compound & symmetry & case & method & remark & conduction band minimum below the vacuum level [eV] \\
\hline
InGa$_4$AsSb$_4$ & R3m & (11$\bar{2}$0) surface, 8.6 Å slab & r2SCAN & - & 3.9 \\
CdSiN2 & I-42d & (110) surface, 13.5 Å film & HSE06 & - & 3.5 \\
NaH3ZnO3 & P42bc & (100) surface, 10.7 Å film & HSE06 & - & 2.2 \\
Nb$_3$SBr$_7$ & P3m1 & nanosheet, thickness 1 layer & HSE12s & doubtful & 5.0 \\
ScCuOS & P4/nmm & (100) surface, 10.8 Å film & LDA & doubtful: the cells may differ in a second way, such as a distortion that only some of them made, so their differences needn't come from the stated change & 2.9 \\
MgZrN$_2$ & I4$_1$/amd & (110) surface, 14.1 Å slab & LDA & - & 3.4 \\
Al$_3$BN$_2$P$_2$ & P3m1 & (11$\bar{2}$0) surface, 6.6 Å slab & r2SCAN+D3(BJ)-ATM & - & 3.3 \\
Y2CN2O2 & P-3m1 & (11-20) surface, 7.4 Å film & MVS & - & 0.9 \\
Ga$_4$N$_3$P & R3m & (11$\bar{2}$0) surface, 5.0 Å slab & r2SCAN+SOC & - & 4.2 \\
Mg$_2$SSe & Pmmn & (100) surface, 9.4 Å slab & TPSS & - & 3.5 \\
InAl$_2$P$_2$Sb & I$\bar{4}$m2 & (100) surface, 4.1 Å slab & HSE06 & - & 3.2 \\
InAl2B2As5 & Cm & (010) surface, 7.5 Å film & BEEF-vdW & - & 4.4 \\
Zr$_3$Se$_4$Te$_2$ & - & sulfur dopant on a tellurium site (S$_{\mathrm{Te}}$) in a sheet, 16.7% S-doped & HSE06 & - & 4.9 \\
CeO$_2$ (ceria) & - & slab model of the (111) surface, ≈9 Å thick, O → S substitution at the outermost O sites & HISS & - & 6.3 \\
Cd2HgSSe2 & I-4m2 & (100) surface, 8.5 Å film & SCAN & - & 4.5 \\
Sb$_2$SeTe$_2$ & P2$_1$/m & nanosheet, 3-layer stack & TASK & - & 4.0 \\
PbFCl-type NdSF & - & (100) surface, 3.9 Å slab & PBEsol & - & 5.1 \\
Sn$_3$Si$_6$C & Imm2 & (010) surface, 3.9 Å slab & PBEsol & - & 4.7 \\
Zr$_2$S$_3$Se & C2/m & nanosheet, 2-layer stack & rVV10 & - & 5.4 \\
Al5PAsSb3 & R3m & (11-20) surface, 8.4 Å film & TPSS & - & 4.2 \\
CaAl2Te4 & - & (100) film, about 12 Å thick (on the ordered crystal's own axes) & r2SCAN & - & 3.8 \\
MgZnS$_2$ & I$\bar{4}$2d & (110) surface, 5.9 Å slab & HSE06 & - & 2.9 \\
LaTaO$_4$ (lanthanum tantalate) & I4$_1$/a & (101) surface, 14.6 Å slab & HSE06 & - & 0.9 \\
CdGaNO & Pca21 & (100) surface, 11.6 Å film & PBEsol & - & 4.7 \\
Mg3MoN4 & C2/m & (110) surface, 11.2 Å film & PBEsol & - & 2.8 \\
MgHfAs$_2$ & R3m & (11$\bar{2}$0) surface, 5.7 Å slab & HSE06 & - & 4.4 \\
Ge$_3$Se$_2$Te & P2$_1$/m & (010) surface, 6.1 Å slab & LDA & - & 4.5 \\
Ba2GeO2S2 & P21/m & (010) surface, 6.1 Å film & HSE06 & - & 1.7 \\
ZrCuGaSe$_3$ & Cmcm & (110) surface, 10.8 Å slab & HSE12s & - & 4.1 \\
CdGeTeO$_6$ & P312 & (11$\bar{2}$0) surface, 5.1 Å slab & mBEEF & - & 6.2 \\
CaAg$_2$GeF$_8$ & Cmmm & (010) surface, 3.8 Å slab & PBEsol & - & 4.2 \\
CsRb$_2$LaF$_6$ & C2/m & (010) surface, 10.5 Å slab & r2SCAN & - & 1.5 \\